First-principles data

When the point defect Cd$_{Hf}$ (4-fold site) in Hf$_3$Si$_2$ (P4/mbm, tetragonal) (8.33% Cd-doped) is calculated with PBEsol, the DOS within ~0.4 eV of E$_F$ is 0.532 states/eV per atom.
We ran HSEsol on Ti4Ni2Al5 (P2/m) and found that its average volume per atom is 15.0 A^3/atom.
We ran HSEsol on the (11-20) surface of Mg2CuAl (P63/mmc) (10.9 Å film) and found that its electron work function is 4.11 eV.
We ran HSE06 on the neutral point defect V$_{O}$ (site 3 of 4) in GaSc$_3$O$_6$ (Cmc2$_1$, orthorhombic) (40-site supercell) and found that its calculated width of the largest electronic gap close to E$_F$ is 3.595 eV and its calculated HOMO-LUMO gap is 1.873 eV.